Simulation summary

oxygen vacancy (V_O) in the vicinity of the Si$_{4}$O$_{5}$N$_{2}$/Si(001) interface, 1.9 Å into the amorphous Si4O5N2 from interface 1, total charge 0, reaction: among the atoms of Si-Si + H2O, a step that breaks Si-Si and O-H and forms Si-H and Si-H / HSE06 hybrid DFT (remark: one path at one site in one model; not checked against measurements) / IS energy referenced to the separated reactants, neutral site and gas-phase H$_{2}$O 0.79 eV / final-state energy relative to the isolated neutral site and gas-phase H$_{2}$O 1.08 eV
O vacancy near the interface of SiO2 on relaxed Si0.25Ge0.75(001), 0.1 Å into the Si0.25Ge0.75 from interface 1, total charge 0, reaction: Si-Si + H2O → Si-OH + H-Si / r2SCAN+rVV10 (remark: one path at one site in one model; not checked against measurements) / IS energy referenced to the separated reactants, neutral site and gas-phase H$_{2}$O -0.32 eV / apparent activation energy relative to the separated neutral site and gas-phase H$_{2}$O 1.75 eV / final-state energy relative to the isolated neutral site and gas-phase H$_{2}$O -0.03 eV
regular Al-O bond near the interface of Al2O3 on As-terminated In0.5Ga0.5As(001), 1.0 Å into the amorphous Al2O3 from interface 1, the upper As-terminated (001) face of In0.5Ga0.5As against Al2O3, total charge 0, reaction: Al-O + H2O → Al-OH + H-O / r2SCAN+rVV10 (remark: one path at one site in one model; the bonds that change differ from those named; the reactants have a lower arrangement; not checked against measurements) / IS energy referenced to the separated reactants, neutral site and gas-phase H$_{2}$O 0.11 eV
regular Si-Si bond near the SiO$_{2}$/Si(001) interface (model 3), 1.6 Å into the Si from interface 1, total charge 0, reaction: Si-Si + H2O → Si-OH + H-Si / r2SCAN+rVV10 (remark: one path at one site in one model; may include a change elsewhere in the stack; not checked against measurements) / IS energy referenced to the separated reactants, neutral site and gas-phase H$_{2}$O -0.26 eV / apparent activation energy relative to the separated neutral site and gas-phase H$_{2}$O 2.69 eV / final-state energy relative to the isolated neutral site and gas-phase H$_{2}$O -0.52 eV
host Hf-O bond close to the interface of an amorphous HfO$_{2}$ film on amorphous In$_{2}$O$_{3}$, 2.0 Å into the amorphous HfO2 from interface 1, total charge 0, reaction: Hf-O + H2O → Hf-OH + H-O / r2SCAN meta-GGA (remark: one path at one site in one model; the bonds that change differ from those named; may include a change elsewhere in the stack; not checked against measurements) / IS energy referenced to the separated reactants, neutral site and gas-phase H$_{2}$O -0.09 eV / apparent activation energy relative to the separated neutral site and gas-phase H$_{2}$O 1.22 eV / final-state energy relative to the isolated neutral site and gas-phase H$_{2}$O -0.14 eV
regular Ge–Ge bond near the Ge(001)/GeO$_{2}$ interface, 1.1 Å into the Ge from interface 1, total charge 0, reaction: Ge-Ge + H2O → Ge-OH + H-Ge / r2SCAN meta-GGA (remark: one path at one site in one model; an end point may not be fully relaxed; not checked against measurements) / IS energy referenced to the separated reactants, neutral site and gas-phase H$_{2}$O -0.17 eV / apparent activation energy relative to the separated neutral site and gas-phase H$_{2}$O 2.36 eV / final-state energy relative to the isolated neutral site and gas-phase H$_{2}$O 1.36 eV
regular Si-O bond near the interface of HfO2/SiO2 on Si0.75Ge0.25(001) strained to Si, 0.5 Å into the amorphous SiO2 from interface 1, the upper (001) face of Si0.75Ge0.25 against SiO2, total charge 0, reaction: Si-O + H2O → Si-OH + H-O / r2SCAN meta-GGA (remark: one path at one site in one model; not checked against measurements) / IS energy referenced to the separated reactants, neutral site and gas-phase H$_{2}$O -1.64 eV / apparent activation energy relative to the separated neutral site and gas-phase H$_{2}$O 1.06 eV
regular Si-Si bond near the SiO$_{2}$/Si$_{0.5}$Ge$_{0.5}$(001) interface with Si$_{0.5}$Ge$_{0.5}$ strained to Si, 1.6 Å into the Si0.5Ge0.5 from interface 1, total charge 0, reaction: among the atoms of Si-Si + H2O, a step that breaks Si-Si and O-H and forms Si-O, Si-H and Si-O / HSE06 hybrid DFT (remark: one path at one site in one model; not checked against measurements) / IS energy referenced to the separated reactants, neutral site and gas-phase H$_{2}$O -0.06 eV / final-state energy relative to the isolated neutral site and gas-phase H$_{2}$O 0.27 eV
a regular In-O bond near the interface of amorphous Al2O3 on bixbyite In2O3(001), 0.6 Å into the bixbyite In2O3 from interface 2, total charge 0, reaction: In-O + H2O → In-OH + H-O / HISS (remark: one path at one site in one model; the reactants have a lower arrangement; not checked against measurements) / IS energy referenced to the separated reactants, neutral site and gas-phase H$_{2}$O 0.49 eV
regular Hf-O bond near the interface of monoclinic HfO2(001) on amorphous SiO2, 0.3 Å into the monoclinic HfO2 from interface 1, total charge 0, reaction: Hf-O + H2O → Hf-OH + H-O / HISS (remark: one path at one site in one model; not checked against measurements) / IS energy referenced to the separated reactants, neutral site and gas-phase H$_{2}$O -0.76 eV / apparent activation energy relative to the separated neutral site and gas-phase H$_{2}$O 0.86 eV / final-state energy relative to the isolated neutral site and gas-phase H$_{2}$O -0.18 eV
regular Si-O bond near the interface of SiO2 on the polar faces of 4H-SiC, 0.1 Å into the amorphous SiO2 from interface 1, the Si face, (0001), of 4H-SiC against SiO2, total charge 0, reaction: Si-O + H2O → Si-OH + H-O / HISS (remark: one path at one site in one model; the bonds that change differ from those named; not checked against measurements) / IS energy referenced to the separated reactants, neutral site and gas-phase H$_{2}$O -2.93 eV / apparent activation energy relative to the separated neutral site and gas-phase H$_{2}$O 2.54 eV / final-state energy relative to the isolated neutral site and gas-phase H$_{2}$O 2.29 eV
host Al-O bond close to the interface of an amorphous Al$_{2}$O$_{3}$ film on amorphous SiO$_{2}$, 0.6 Å into the amorphous Al2O3 from interface 1, total charge 0, reaction: Al-O + H2O → Al-OH + H-O / r2SCAN meta-GGA (remark: one path at one site in one model; the bonds that change differ from those named; an end point may not be fully relaxed; not checked against measurements) / IS energy referenced to the separated reactants, neutral site and gas-phase H$_{2}$O -1.19 eV
host Ga-O bond close to the interface of an amorphous HfO$_{2}$ film on amorphous InGa$_{3}$Zn$_{2}$O$_{8}$, 1.6 Å into the amorphous InGa3Zn2O8 from interface 2, total charge 0, reaction: Ga-O + H2O → Ga-OH + H-O / r2SCAN meta-GGA (remark: one path at one site in one model; not checked against measurements) / IS energy referenced to the separated reactants, neutral site and gas-phase H$_{2}$O -0.44 eV / apparent activation energy relative to the separated neutral site and gas-phase H$_{2}$O 1.83 eV / final-state energy relative to the isolated neutral site and gas-phase H$_{2}$O -0.28 eV
a regular Hf-O bond near the interface of amorphous HfO2 on monolayer WSe2, 2.4 Å into the amorphous HfO2 from interface 1, total charge 0, reaction: Hf-O + H2O → Hf-OH + H-O / r2SCAN+rVV10 (remark: one path at one site in one model; not checked against measurements) / IS energy referenced to the separated reactants, neutral site and gas-phase H$_{2}$O -0.83 eV / apparent activation energy relative to the separated neutral site and gas-phase H$_{2}$O 0.20 eV
O vacancy near the interface of SiO$_{2}$ on a Si$_{0.75}$Ge$_{0.25}$(001) layer strained to the Si lattice, 2.0 Å into the amorphous SiO2 from interface 1, total charge 0, reaction: Si-Si + H2O → Si-OH + H-Si / RPBE (remark: one path at one site in one model; not checked against measurements) / IS energy referenced to the separated reactants, neutral site and gas-phase H$_{2}$O 0.59 eV / apparent activation energy relative to the separated neutral site and gas-phase H$_{2}$O 1.72 eV / final-state energy relative to the isolated neutral site and gas-phase H$_{2}$O -0.14 eV
regular Si-N bond near the interface of Si3N4 on Si(001), 0.5 Å into the Si from interface 1, total charge 0, reaction: Si-N + H2O → Si-OH + H-N / HSE06 hybrid DFT (remark: one path at one site in one model; the start is hardly a minimum; not checked against measurements) / IS energy referenced to the separated reactants, neutral site and gas-phase H$_{2}$O 0.89 eV